Calculated properties

With HSE06+D3(BJ), we obtain for Au on the Hg site (AuHg) in cinnabar-type HgO (1 of 12 replaced) a calculated gap between filled and empty levels of 1.338 eV, a net spin moment of the cell of 1 μB and a largest spin moment on one atom of 0.384 μB. With WC, we obtain for Zn on the Cu site (ZnCu) in orthorhombic Sc₃Cu (space group #62) (1 of 8 replaced) a calculated gap between filled and empty levels of 0.000 eV.